First-principles data

Formula & Symmetry & Theory & Remark & Result \\
\hline
Na3CuTa4O12 & #137 & DFT-r2SCAN & - & heat of formation -2.73 eV per atom \\
P63/mmc PtSn(10-10) on Fm-3m MgO(100) & - & r2SCAN+rVV10 & this method failed a lab check: work of separation & work of separation 0.496 J/m² \\
LiHf3Re2 & #123 & DFT-r2SCAN & - & incompressibility 91 GPa \\
V2AlC(0001) on a Ti3O(0001) substrate & - & r2SCAN+rVV10 & - & work of separation 4.97 J/m²; minimum interfacial distance 2.74 angstrom; contact potential difference (CPD) 0.135 eV \\
Ti8C5(01-12) on a PbS(100) substrate & - & r2SCAN+rVV10 & - & minimum interfacial distance 2.37 angstrom; interfacial dipole 0.339 eV \\
I4/mmm In(001) on Fm-3m NaBr(100) & - & r2SCAN+rVV10 & this method failed a lab check: work of separation & work of separation 0.246 J/m² \\
Cu2O(111) on a cubic ZrO2(111) substrate & - & r2SCAN+rVV10 & - & work of separation 1.46 J/m²; minimum interfacial distance 1.86 angstrom; interfacial dipole 0.0359 eV \\
AlGaN (Al content 62.5%)/InAlN (In content 12.5%) interface, strained to AlN (0001) & - & HSE06+SOC & this method failed a lab check: barrier for holes & VBO (Al0.625Ga0.375N − In0.125Al0.875N) -0.0522 eV \\
Ta4NiP & #124 & DFT-r2SCAN & - & shear modulus G 123 GPa; E 314 GPa \\
ScNiBi(110) on a tetragonal HfO2(100) substrate & - & r2SCAN+rVV10 & - & work of separation 1.67 J/m²; minimum interfacial distance 2.02 angstrom; interfacial dipole 1.72 eV \\
In0.5Al0.125Ga0.375As/AlAsSb (Sb content 43.75%) interface, strained to InP (001) & - & HSE06+SOC & - & CBO (AlAs0.5625Sb0.4375 − In0.5Al0.125Ga0.375As) 0.727 eV; VBO (In0.5Al0.125Ga0.375As − AlAs0.5625Sb0.4375) 0.00122 eV; calculated Eg(In0.5Al0.125Ga0.375As) 0.825 eV; calculated Eg(AlAs0.5625Sb0.4375) 1.55 eV \\
Mg2NF(101) on a rhombohedral MoS2(0001) substrate & - & r2SCAN+rVV10 & - & work of separation 0.418 J/m²; minimum interfacial distance 2.84 angstrom; interfacial dipole -0.897 eV \\